Computed values

1. an isolated pair of neutral Ni and Rb atoms, lowest electronic state found, spin-unrestricted: scalar-relativistic r2SCAN S² expectation value at an internuclear distance of 0.6 Å 0.82, S² expectation value at an internuclear distance of 0.7 Å 0.78, S² expectation value at an internuclear distance of 0.8 Å 0.76, S² expectation value at an internuclear distance of 0.9 Å 0.75, S² expectation value at an internuclear distance of 1 Å 0.75, S² expectation value at an internuclear distance of 1.1 Å 0.75
2. 3C-SiC (F4̄3m), Bi at the C position: r2SCAN meta-GGA net atomic charge of Bi from Bader analysis, defect charge state +2 -1.12 e, net atomic charge of Bi from Bader analysis, defect charge state +1 -1.50 e
3. monoclinic HfO2 (P21/c), Pb on Hf's site, net spin 1 μB at charge -1 and 0 μB at charge -2: HSE06 hybrid DFT (remark: one charge is never the lowest (negative U); the host also self-traps holes; such barriers missed their lab check, and real ones can be far lower) classical barrier to hole trapping by the defect in charge state -2, from configuration-coordinate curves 1.33 eV, Marcus-theory energy barrier to hole capture, initial charge -2 1.01 eV
4. glassy HfF₄, reaction Hf* + 4 F* → Hf vacancy + HfF4(g) at a top Hf atom (originally bonded to 6 F), surface unit cell of 1.39 nm²: RPBE//r2SCAN+rVV10 (remark: not checked against measurements; one site of one small amorphous model) etch product desorption energy 0.71 eV
5. single iridium adatom on suspended monolayer TiS₂ (1T polytype) without defects, adsorption site, 48-atom periodic sheet: r2SCAN+rVV10 Φ (atom side) 5.81 eV
6. polar orthorhombic (space group No. 29) ZrO₂ co-substituted with Y (6.25% of cation sites) and Ti (3.12% of cation sites) plus compensating O-site vacancies (1.56% of O sites), fully relaxed, one Zr₂₉Y₂TiO₆₃ special quasirandom structure (SQS), single-domain, x_1 along the long axis and x_3 along P, with P referenced to fluorite: r2SCAN meta-GGA (remark: not checked against measurements) piezoelectric stress coefficient e31 -2.41 C/m2, piezoelectric stress coefficient e32 -2.09 C/m2, piezoelectric stress coefficient e15 -0.28 C/m2, piezoelectric stress coefficient e24 0.73 C/m2
7. the aqueous cleavage of the Si-O bond of Si(OH)3-OSi(OH)3 (a cluster model of SiO2) by water (helped by acetic acid), 3 further explicit waters, etchant at 1 mol/L, associative path: ωB97M-V/SMD//B3LYP-D4 (remark: this method missed its lab check) activation free energy at 25 °C (largest rise from the reactants or any earlier minimum) 84.5 kJ/mol, log10(k_Eyring/s⁻¹) per bond at 25 °C with 1 mol/L etchant -2.0, log_10 of the second-order transition-state theory rate constant per bond in M⁻¹ s⁻¹ (25 °C, dilute limit) -2.0
8. oxidative-addition pathway from Ir(acac)(CO)₂ + SiH₄ to IrH(SiH₃)(acac)(CO)₂ in the gas phase, acac: acetylacetonate: PW6B95-D3(BJ)//ωB97X-D3(BJ) (remark: the same calculation in ωB97M-V missed its lab check on transition metals' reaction enthalpies) molar reaction enthalpy Δ_rH at T = 298 K -16.8 kJ/mol